Computed values

layer-ordered yttrium-substituted ZrO₂ in the polar oIII phase (Pca2_1, 12.5 cat.% dopant filling consecutive cation planes in turn normal to a, compensated by V_O on 3.12% of the O sublattice), stress-free, Zr28Y4O62 cell, uniform polarization reversal with the polar and spacer layers swapping roles / r²SCAN+rVV10 (remark: the polar phase is strongly distorted) / average anion displacement during polarization switching, measured against the cations 0.435 Å / effective charge of an anion over its travel -1.98 e
InGaZnO₄ in the amorphous phase, O atom (bonded to 1 In, 1 Ga and 1 Zn; 3.62 Å from the defect) at an O vacancy holding one H (charge -1; as H on metal; the missing O was bonded to 2 In and 1 Ga; nearest metals In at 1.9 Å, In at 2.5 Å, Ga at 3.1 Å, Ga at 3.7 Å and Ga at 3.8 Å) / DFT (r2SCAN) (remark: not checked against measurements; a learned potential made the glass; it may ionize in a larger cell; metals trap two of the electrons, and in HSE06 such forms are almost never as stable as charge +1; without the cell's charged background, about 0.2 eV higher per unit of positive charge; with the core hole its sign may differ) / O 1s binding energy shift in the initial-state approximation, relative to the O mean in the pristine film -0.26 eV / O 1s binding energy shift in the initial-state approximation, relative to the same atom without the defect -0.01 eV
gas-phase reaction Zn(C₂H₅)₂ + HI → Zn(C₂H₅)I + C₂H₆ / ωB97M-V//ωB97X-D3(BJ) / Eckart tunnelling factor κ at 100 °C for the highest TS 1.5 / Eckart tunnelling factor κ at 200 °C for the highest TS 1.3 / Eckart tunnelling factor κ at 300 °C for the highest TS 1.2 / Eckart tunnelling factor κ at 400 °C for the highest TS 1.1
N₂ as a molecular interstitial in an amorphous oxide with cation composition In:Zn = 2:1, mean over sites beside voids, Fermi level at the conduction band minimum, against N2 gas / DD-PBE0 (remark: a learned potential made the glass; not checked against measurements; without dispersion) / formation energy in charge state 0 1.51 eV
an interstitial O at the 180° domain wall on (010) in polar orthorhombic (Pca21) Hf0.5Zr0.5O2, with the tetragonal pattern kept and the polar layers in register, cations ordered in planes that alternate along c, charge -2, defect at (0, 0, 0.5) of the non-polar parent's cell, one defect per 53 Å² of wall / r²SCAN on r²SCAN+rVV10 geometries (remark: not checked against measurements; the defect partly reverses its neighbours; the defect changes its form as the wall passes; uncorrected for its images' field, which can attract the wall) / absolute difference in defect energy between the two domains 0.001 eV
gas-phase dissociation SnCl3(NHtBu)⁻ → SnCl2(NHtBu) + Cl⁻ / ωB97M-V//ωB97X-D3(BJ) (remark: not checked against measurements) / fragmentation energy at 0 K 1.94 eV
alpha-quartz SiO2 [P3221], Mg on Si's site next to N on O's site, charge -1, spin 1, about C1 symmetry, nucleus: Mg with 3 O at 1.84 to 1.86 Å and 1 N at 2.12 Å, part of the defect, 2.12 Å from the atom with the most spin / r²SCAN on HSE06 geometries (remark: the isotropic part lacks core polarization) / ²⁵Mg Fermi contact term a_iso 1.77 MHz / axial component b of the ²⁵Mg hyperfine tensor (A∥ = A_iso + 2b) -0.35 MHz
polar orthorhombic (Pca21) HfO2 with La on 12.5% of the cation sites and W on 6.25% of the cation sites, stress-free, one quasi-random Hf26La4W2O64 cell, single domain, axis 1 the long one and 3 along the polarization as counted from fluorite / DFT-LDA (remark: not checked against measurements) / elastic constant C11 325 GPa / elastic constant C22 354 GPa / elastic constant C33 352 GPa / elastic constant C23 137 GPa / elastic constant C13 116 GPa / elastic constant C12 139 GPa
NiSi(001) slab [Pnma, orthorhombic], outer planes as cut: Si/Si/Ni/Ni at depths of 0.0/0.9/1.5/2.2 Å, axes: 5.2 × 3.4 × 5.6 Å / rev-vdW-DF2 (remark: not checked against measurements) / surface formation energy (at mid-range chemical potentials) 2.05 J/m² / surface formation energy (Si-poor limit) 2.22 J/m² / surface formation energy (Si-rich limit) 1.88 J/m²
a shorted capacitor of polar (Pca21) HfO2 (001) between Zr-ended ZrN(111) electrodes, 8 cation planes thick, rock-salt ZrN strained to fit the film, abrupt single-domain model, polarization counted from cubic fluorite / PBEsol on r²SCAN+rVV10 geometries (remark: the same calculation in r2SCAN+rVV10 missed its lab check; the electrode is strained by up to 6.9%; includes any change in the interface's bonding) / electron barrier change ΔΦn upon polarization switching (away from the electrode minus toward it) 0.43 eV
solid Cu(C7H10F6NO)2 (C7H10F6NO has SMILES CNC(C)CC([O-])(C(F)(F)F)C(F)(F)F), molecular crystal, space group P2/c, 2 formula units per primitive cell / r²SCAN+rVV10//rev-vdW-DF2 (remark: the same calculation in rev-vdW-DF2 missed its lab check on differences between like compounds) / electronic sublimation energy (no vibrational corrections) 138.7 kJ/mol / ΔH_subl at T = 298 K 132.9 kJ/mol
short-circuited Mo(110)/Hf₀.₅Zr₀.₅O₂(001)/Mo(110) capacitor with a polar Pca2_1 film, 8 cation planes thick, ordered alloy, at +1% biaxial strain, bcc Mo strained to fit the film, abrupt single-domain model, polarization counted from cubic fluorite / TASK on r²SCAN+rVV10 geometries (remark: the same calculation in HSE06 missed its lab check) / n-type SBH (polarization away from the interface) 1.88 eV / n-type SBH (polarization into the interface) 1.47 eV / Φp (P pointing away from the interface) 3.46 eV / hole barrier height for polarization directed toward the interface 3.87 eV
substrate-free ZrO₂ film 6 cation layers thick, cut parallel to the (010) plane of the antipolar Pbca crystal, indexed on a 10.1 × 5.3 × 5.1 Å cell, with 5 H2O taken up on each face per 51 Å² cell / one-shot HSE06 on r²SCAN+rVV10 orbitals and geometries (remark: not checked against measurements; some molecules are loosely bound and turn easily; sensitive to the arrangement of H; the k-mesh can miss a band edge) / ionization energy averaged over both surfaces 7.39 eV / electron affinity averaged over both surfaces 1.77 eV / theoretical band gap (counting any surface states) 5.62 eV
3C-SiC [F4̄3m, cubic], Ta-on-C substitution, charge +1, Ta relaxed off the site, no free-carrier scattering / PBEsol (partly with r²SCAN force constants) + T-matrix and Boltzmann transport (remark: the same calculation in r2SCAN missed its lab check on dopants that give free carriers; the defect's scattering is probably a little low; may not be converged in the phonon mesh; from a small supercell, whose images affect the defect strongly) / lattice heat conductivity for 1 × 10¹⁷ defects per cubic centimetre at 300 K 476 W/m·K / phononic thermal conductivity at 300 K with 1 × 10¹⁸ defects per cubic centimeter 440 W/m·K / lattice heat conductivity for 1 × 10¹⁹ defects per cubic centimeter at 300 K 308 W/m·K / phononic thermal conductivity at 300 K with 1 × 10²⁰ defects per cubic centimeter 118 W/m·K
Ga₂O₃ in the amorphous phase, H atom (of a hydroxyl; nearest O at 0.983 and 1.92 Å; its O has Ga at 1.88 Å (which has 4 O), Ga at 1.99 Å (5 O)) at interstitial H (charge +1; as a hydroxyl; nearest metals Ga at 2.4 Å, Ga at 2.5 Å, Ga at 2.7 Å, Ga at 3.1 Å and Ga at 3.3 Å) / LAK on r²SCAN geometries (remark: such values missed their lab check, which had only other elements; a learned potential made the glass; includes a lasting rearrangement of the glass) / ²H quadrupole coupling constant C_Q 0.237 MHz / electric field gradient asymmetry parameter 0.10
hydroxylated monoclinic HfO2(001), with 7.6 bridging OH per nm², after replacing 0.9 OH per nm² by Cl, 1.05 nm² cell / r²SCAN+rVV10 (remark: from a provisional projection) / back-bond strength as mean ICOHP before modification, Hf–O bonds that stay intact at surface Hf bonding to 1 added Cl -4.76 eV / ICOHP_avg,after of retained Hf–O back bonds for surface Hf coordinated by 1 added Cl -4.87 eV
dissociation of adsorbed MoOI₂ into adsorbed MoI₂ and O on Mo(111) / RPBE//rev-vdW-DF2 (remark: a bond is so stretched that an adsorbate may be little more than its pieces) / activation energy from the adsorbed reactant 0.63 eV
clean (0001) face of Al₂O₃ in the alpha phase, surface Al atom (bonded to 5 O; 1.5 Å below the adsorbate-free surface's top heavy atom) beside intact adsorbed SiHCl3, coverage 0.73 per nm² / HSE06 ΔSCF on r²SCAN+rVV10 geometries (remark: its lab check passed, but had no case like this; at best metastable, as a reacted form is lower; a bond of the surface opens) / Al 2p3/2 relative binding energy (substrate line set to zero) 0.24 eV
clean Cu(111), reaction SiH2I2 → SiHI2* + H*, 0.88 nm² cell / r²SCAN+rVV10 (remark: this method missed its lab check on barriers; the adsorbed molecule has a nearly broken bond) / activation energy from the adsorbed state 1.31 eV
t-phase HfO₂ (P42/nmc) with 12.5% Sc (cation-site basis) and 3.12% compensating O vacancies (O-site basis), stress-free, one quasi-random Hf28Sc4O62 cell / DFT (PBEsol) (remark: not checked against measurements; the tetragonal cell is distorted, and is tetragonal only on average) / shortest pseudocubic lattice parameter 5.058 Å / pseudocubic lattice parameter bpc, with apc ≤ bpc ≤ cpc 5.058 Å / longest edge of the pseudocubic cell 5.121 Å
CHC(O)CCO(ads) → CHC(C)O(ads) + CO(ads) on Ir(211) / harmonic transition-state theory on optB88-vdW//rev-vdW-DF2 (remark: the same calculation in rev-vdW-DF2 missed its lab check on barriers) / log10(kf/s⁻¹) at 200 °C 8.8 / log10(kf/s⁻¹) at 300 °C 9.6 / log10(kf/s⁻¹) at 400 °C 10.2 / log10 kb (s⁻¹ per site, unit coverages) at 300 °C -6.6
gaseous ZrHF⁺, cation of: fluorohydridozirconium / ωB97M-V//ωB97X-D3(BJ) / ground state multiplicity M 2
glassy GaF₃, reaction Ga* + 3 F* → Ga vacancy + GaF3(g) at a top Ga atom (originally bonded to 5 F), 1.39 nm² cell / ωB97M-V//r²SCAN+rVV10 (remark: not checked against measurements; one site of one small amorphous model) / etch product desorption energy 2.98 eV
gas-phase reaction Si(CH3)3(OCH3) + Si(OOH)(OSiH3)3 → Si(CH3)3(OOSi(OSiH3)3) + CH3OH, second reactant: a molecular model of a hydroperoxide; surface modeled: silica / ωB97M-V//ωB97X-D3(BJ) / Eckart tunnelling factor κ at 100 °C for the highest TS 1 / Eckart tunnelling factor κ at 200 °C for the highest TS 1 / Eckart tunnelling factor κ at 300 °C for the highest TS 1 / Eckart tunnelling factor κ at 400 °C for the highest TS 1
amorphous In-Ga-Zn-O (In:Ga:Zn = 2:1:1), Ga atom (bonded to 4 O; 3.74 Å from the defect) at an O vacancy (charge 0; the missing O was bonded to 1 Ga and 2 Zn; nearest metals Ga at 1.6 Å, Zn at 1.6 Å, Zn at 2.8 Å, Zn at 3.0 Å and Zn at 3.3 Å) / LAK on r²SCAN geometries (remark: such values missed their lab check; a learned potential made the glass) / ⁷¹Ga QCC (C_Q) -7.6 MHz
beta-Si₃N₄, Zr-on-Si substitution, neutral, 1e20 defects/cm³, averaged over directions / PBEsol (partly with r²SCAN force constants) + T-matrix and Boltzmann transport (remark: the same calculation in r2SCAN missed its lab check; may not be converged in the phonon mesh; this method makes the pure crystal's conductivity far too high; a defect's relative effect may be much too large) / lattice thermal conductivity reduction at 300 K 65 %
Si(100)-(2×1), with one H on each dimer atom, surface Si atom (bonded to 3 Si, and to Zr of the adsorbate; 0.2 Å above the adsorbate-free surface's top heavy atom) beside the adsorbed product of the step Si-H* + Zr(NMe2)4 → Si-Zr(NMe2)3* + HNMe2, coverage 0.85 per nm² / r²SCAN+rVV10 (remark: the product may have lower forms) / length of the shortest silicon–silicon bond 2.38 Å / Si-Si bond length (max) 2.43 Å / silicon–zirconium bond distance to the adsorbate 2.82 Å
Rh-for-W substitution in a freestanding 2H-phase WS₂ monolayer / r²SCAN+rVV10 / equilibrium charge state at midgap 0.00 e
Cl_O substitution in the W(110)/amorphous HfO₂/W(110) sandwich containing 6.2 extra O per nm², 1.6 Å from the electrode's outer plane at interface 1, at a site bonded to 1 Hf + 2 W, 8.8×10¹³ per cm² / DFT (r2SCAN) (remark: one site in one model; includes a wider rearrangement of the stack; only its sign was checked against measurements) / ΔSBH for electrons (positive = increase in effective work function) -0.11 eV
gas-phase protolysis MoOCl4 + (CH3)3CNH2 → MoO((CH3)3CNH)Cl3 + HCl / ωB97X-D3(BJ) / r(Mo–Cl) of the reacting bond in the first reactant 2.27 Å / Mayer bond index for the Mo-Cl bond that reacts in the first reactant 1.09 / Hirshfeld atomic charge on molybdenum in reactant 1 0.82 e / d(H–N) of the reacting bond in the second reactant 1.02 Å / Mayer bond order of the reacting H-N bond in the second reactant 0.99
bare wurtzite ZnO(10-10), etch step *Zn + *OH + HF(g) → *Zn-F + H2O(g) (HF turning OH into H2O; once the site has reacted with 1 HF), 1.34 nm² cell / HSE06-D3(BJ)//r²SCAN+rVV10 (remark: not checked against measurements) / energy of reaction for infinitely separated reactants and products -0.07 eV
aqueous-phase Si–Br scission of SiH₃-Br by the OH⁻ ion, 3 further explicit waters, etchant at 1 mol/L, direct path with no adduct / PBE0-D3(BJ)/SMD//B3LYP-D4 (remark: this method missed its lab check) / ΔG of the reactant complex vs. separated reactants (25 °C) 31.4 kJ/mol / Gibbs free energy of the product complex relative to the separated reactants at 25 °C -102.1 kJ/mol